Calculated properties

crystal & space group & case & method & remark & ΔHf [eV atom⁻¹] \\
\hline
CaSr5 & P4/mmm & - & PBEsol & - & 0.0 \\
GaHg2AgSe2S2 & Fmm2 & - & PBEsol & - & -0.3 \\
zirconium disulfide & R-3m & 2D form, 1-layer-thick film & r²SCAN+D3(BJ) & - & -1.8 \\
ZnPtRu2Cu & C2/c & - & r²SCAN-L & doubtful: it includes the strain energy of another functional's geometry & 0.1 \\
SnInCuTe4 & I-4 & - & PBEsol & - & -0.2 \\
Rh4YCe3P4 & C2 & - & HSE06 & - & -1.5 \\
Mo2Nb5Ti5 & C2/m & - & HSE06 & - & 0.0 \\
GaAl3As2PBi & Cm & - & PBEsol & - & -0.2 \\
In3S4 & Cmmm & - & PBEsol & - & -0.6 \\
Au4Al & Cmmm & - & PET-OMAD-S (machine-learned potential) & - & -0.2 \\
Al8PtCo5 & P2/m & - & GAM & doubtful: it includes the strain energy of another functional's geometry & -0.3 \\
CdLa3Mg2 & Amm2 & - & SCAN & doubtful: it includes the strain energy of another functional's geometry & -0.2 \\